interface model of monoclinic HfO2(001) on a-SiO2, O atom (bonded to 1 Si at 1.67 Å and 2 Hf at 2.10 to 2.11 Å; 2.3 Å from the defect's centre; 0.3 Å into the monoclinic HfO2 from the interface) at an O vacancy (charge +1; spin moment 1 μB; 2.6 Å into the monoclinic HfO2 from the interface) in a stack | r²SCAN ΔSCF on HSE06 geometries (remark: atoms' shifts narrowly missed their lab check; one small model of the interface; the mean of any spin-split line) | O 1s core-electron binding energy (CEBE) minus its mean inside the monoclinic HfO2 without the defect: 1.10 eV
amorphous In-Ga oxide (In:Ga = 1:5), O atom (neighbours Ga at 1.86 Å (which has 4 O), Ga at 1.90 Å (4 O), In at 2.10 Å (5 O); 2.21 Å from the defect) at an O vacancy holding one H (charge +1; as H on metal; the missing O was bonded to 3 Ga; nearest metals Ga at 1.9 Å, Ga at 2.1 Å, Ga at 2.3 Å, In at 3.0 Å and Ga at 3.4 Å) | LAK ΔSCF on r²SCAN geometries (remark: not checked against measurements; a learned potential made the glass; without the cell's charged background, about 0.2 eV higher per unit of positive charge) | O 1s core-level shift (CLS) from the mean O binding energy in the pristine film: 0.64 eV
amorphous HfO2 on an amorphous Al2O3 substrate, O atom (bonded to 3 Hf at 2.05 to 2.19 Å; 5.0 Å from the defect's centre; 4.3 Å into the amorphous HfO2 from the interface) at an O vacancy (charge +2; 1.7 Å into the amorphous HfO2 from the interface) in a stack | PBEsol ΔSCF on HSE06 geometries (remark: atoms' shifts narrowly missed their lab check; one small model of the interface; includes a wider rearrangement of the stack) | change in the same atom's O 1s binding energy on introducing the defect: 1.22 eV | initial-state contribution to the O 1s core-level shift relative to the same atom without the defect: 1.16 eV | final-state (screening) contribution to the O 1s binding energy shift relative to the same atom in the defect-free structure: 0.06 eV
atomistic model 3 of SiO2 on the (001) surface of silicon, O atom (bonded to 3 Si at 1.75 to 1.82 Å; 2.1 Å from the defect's centre; 2.1 Å into the Si from the interface) at a regular Si-Si bond with added H (charge +1; 1.1 Å into the Si from the interface) in a stack | PBEsol ΔSCF on HSE06 geometries (remark: atoms' shifts narrowly missed their lab check; one small model of the interface; the named bond stays whole, and another breaks; includes this model's interface dipole) | O 1s chemical shift from the average binding energy in the bulk-like region of the amorphous SiO2 in the absence of the defect: 0.37 eV | initial-state O 1s CLS vs. the mean line of the defect-free a-SiO2 interior: 2.06 eV | O 1s binding energy shift arising from final-state effects, relative to the average line inside the amorphous SiO2 in the absence of the defect: -1.69 eV